DFT results

| Formula | Space group | Case | Theory | Remark | Result |
|---|---|---|---|---|---|
| RbCdSbCl6 | #149 | - | ωB97X | - | calculated smallest direct gap 8.811 eV |
| ordered Fe5Sn0.5Si0.5 | #12 | - | SevenNet-l3i5 (machine-learned potential) | without LO-TO splitting | highest zone-center phonon 288 cm⁻¹ |
| NaAg2PS4 | #121 | - | PET-OMat-S (machine-learned potential) | - | volume 22.9 Å³ per atom |
| Ga3BP4 | #121 | at 6 GPa | MVS | - | hole mass (harmonic mean over directions) 0.278 m_e |
| Mg2Sn4CN | #164 | - | DFT (PBEsol) | - | density of states within about 0.2 eV of the Fermi level 0.414 states/eV per atom |
| La2Ni3ZnSb4 | #115 | - | SOGGA | - | volume 20.1 Å³ per atom |
| NiAgAl4 | #123 | - | MN15-L | - | density of states within about 0.2 eV of the Fermi level 0.355 states/eV per atom |
| LaPtAl | C2/m | - | HSE06 hybrid DFT | - | calculated band gap 0.00 eV |